DFT results

1. InGaZnO4 (amorphous, quench rate = 3 K/ps), Ga atom (bonded to 4 O; 2.64 Å from the defect) at an O vacancy (charge +2; the missing O was bonded to 1 In, 1 Ga and 2 Zn; nearest metals Zn at 2.1 Å, In at 2.2 Å, Zn at 2.3 Å, Ga at 2.6 Å and Ga at 3.6 Å): r2SCAN (remark: not checked against measurements; a learned potential made the glass; includes a lasting rearrangement of the glass; without the cell's charged background, about 0.2 eV higher per unit of positive charge; with the core hole its sign may differ) Ga 1s binding energy shift in the initial-state approximation, relative to the Ga mean in the pristine film 0.88 eV, initial-state Ga 1s core-level binding energy shift relative to the same atom in the defect-free structure 0.23 eV